crystal	symmetry	system	functional	result
Cd5Sn	R32	-	PET-OMat-S (machine-learned potential)	lowest optical phonon at the zone centre (negative if imaginary) 28.93 cm⁻¹
Cu2O	Pn-3m	-3% uniaxial strain along [111]	PET-OMat-S (machine-learned potential)	energy relative to the unstrained cell 0.143 meV/atom; uniaxial stress, positive in tension -0.069 GPa